Calculated properties

RbVF$_4$·2H$_2$O (space group C2/c, monoclinic)
functional: r²SCAN+U
root mean square displacement (RMSD) of O along the crystallographic a axis at 298 K: 0.139 Å
rms displacement of O along the b axis at 298 K: 0.173 Å
O c-axis RMS displacement at 298 K: 0.139 Å
root mean square displacement (RMSD) of H along the crystallographic a axis at 298 K: 0.167 Å
rms displacement of H along the b axis at 298 K: 0.200 Å
H c-axis RMS displacement at 298 K: 0.173 Å

Al$_2$Cl$_8$Eu (space group P2/c, monoclinic)
functional: r²SCAN+rVV10
root mean square displacement (RMSD) of Eu along the crystallographic a axis at 298 K: 0.178 Å
rms displacement of Eu along the b axis at 298 K: 0.134 Å
Eu c-axis RMS displacement at 298 K: 0.165 Å
root mean square displacement (RMSD) of Al along the crystallographic a axis at 298 K: 0.171 Å
rms displacement of Al along the b axis at 298 K: 0.131 Å
Al c-axis RMS displacement at 298 K: 0.159 Å

HgHo$_2$O$_4$ (space group C2/m, monoclinic)
functional: r2SCAN
root mean square displacement (RMSD) of O along the crystallographic a axis at 298 K: 0.079 Å
rms displacement of O along the b axis at 298 K: 0.084 Å
O c-axis RMS displacement at 298 K: 0.080 Å

BFeO$_4$Pb (space group Pnma, orthorhombic)
functional: r²SCAN+U
root mean square displacement (RMSD) of B along the crystallographic a axis at 298 K: 0.092 Å
rms displacement of B along the b axis at 298 K: 0.072 Å
B c-axis RMS displacement at 298 K: 0.085 Å
root mean square displacement (RMSD) of O along the crystallographic a axis at 298 K: 0.111 Å
rms displacement of O along the b axis at 298 K: 0.075 Å
O c-axis RMS displacement at 298 K: 0.095 Å